Simulation summary

1. 4H-SiC, phosphorus–vacancy complex (P$_{C}$–V$_{C}$), 4H polytype, charge 0, spin 1/2, on the hexagonal site of C and the quasi-cubic site of C, about Cs symmetry, nucleus: C with 4 Si at 1.86 to 1.90 Å, 1.9 Å from the atom with the most spin, mean of 2 alike: HSE06 (remark: this charge is never the stable one) isotropic ¹³C hyperfine coupling a 5.00 MHz, axial ¹³C hyperfine coupling b (A∥ = a + 2b) 1.67 MHz, net spin on the atom (in its Voronoi cell) 0.015 electrons, net s spin on the atom (in its PAW sphere) 0.001 electrons, net p spin on the atom (in its PAW sphere) 0.005 electrons